DFT results

| crystal | space group | system | functional | remark | overall reaction energy per removed atom [eV] |
|---|---|---|---|---|---|
| α-AlF₃(112̄0) slab | - | reaction Al* + 3 F* + 2 CO(g) → Al vacancy + AlF3(CO)2(g) at a top Al atom (originally bonded to 5 F), 1.39 nm² surface cell | ωB97M-V//r²SCAN+rVV10 | not checked against measurements | 3.09 |
| GaF₃(011̄2) carrying one additional GaF₃ formula unit | - | reaction Ga* + 3 F* + 2 HNMe2(g) → GaF(NMe2)2(g) + 2 HF(g) at the added Ga atom (originally bonded to 6 F), 2.01 nm² surface cell | ωB97M-V//r²SCAN+rVV10 | r2SCAN+rVV10 missed its lab check on which materials etch | 3.52 |
| bulk ZrF4 | C2/c | etch reaction ZrF4(s) + 2 CF3COOH(g) → ZrF2(CF3COO)2(g) + 2 HF(g) | r²SCAN+rVV10 | - | 3.03 |
| fluorinated m-ZrO₂(1̄11) with 18.0 F/nm² | - | reaction Zr* + 4 F* + 2 Sn(acac)2(g) → Zr vacancy + ZrF2(acac)2(g) + 2 SnF(acac)(g) at a top Zr atom (originally bonded to 6 F; already out on the surface, 6.4 Å from its lattice site), rebuilt surface geometry, in-plane cell area 1.33 nm² | ωB97M-V//r²SCAN+rVV10 | r2SCAN+rVV10 missed its lab check on which materials etch; the last uptake includes an O atom's return to its site; the surface has many rebuilt forms, and lower ones may exist; the surface is metastable, as it has a lower form | 1.64 |